Simulation summary

Calculations on the reaction O-H* + Ru(C6H6)(chd) → O-Ru(C6H6)(chd·H)* (Ru(C6H6)(chd) = (benzene)(1,3-cyclohexadiene)ruthenium) at a full inhibitor layer of (dimethylamino)trimethylsilane (bound by SiMe3(NMe2) + H* → SiC3H9* + C2H7N; 2.8 per nm²) on amorphous SiO2 with 4.1 OH per 100 Å² of surface (1.45 nm² cell) with optB88-vdW//r²SCAN+rVV10 (remark: not checked against measurements; a spectator ligand has slipped on or left its metal; one patch of a glass that a learned potential made; the slab has a lower form) yield a transition-state energy relative to the separated reactants of 2.61 eV, an activation barrier from the adsorbed state of 3.47 eV, an inhibitor-induced shift in transition-state energy (inhibited minus uninhibited surface, each at its best site) of 3.14 eV and a ΔE, separated reactants → adsorbed products of 2.12 eV.